dried non-crystalline SiO2 featuring exposed, strained Si sites and free OH groups at an areal density of 1.4 nm⁻², SnCl4 adsorbed, 1.45 nm² cell
functional: r2SCAN+rVV10
remark: one patch of a glass that a learned potential made; the slab has a lower form
change in the cell's dipole moment on adsorption (positive if its positive end points outward): -0.15 e Å
zero-point correction to the adsorption energy: 0.03 eV
harmonic entropy of adsorption (250 °C, 1 bar): -172 J/(mol K)

TiN(111), with a full layer of O in the places of the next N, and H on one O in three, (dimethylamino)trimethylsilane adsorbed, 0.93 nm² cell
functional: r2SCAN+rVV10
change in the cell's dipole moment on adsorption (positive if its positive end points outward): 0.33 e Å
change in work function on adsorption: -0.64 eV
zero-point correction to the adsorption energy: 0.02 eV
harmonic entropy of adsorption (250 °C, 1 bar): -196 J/(mol K)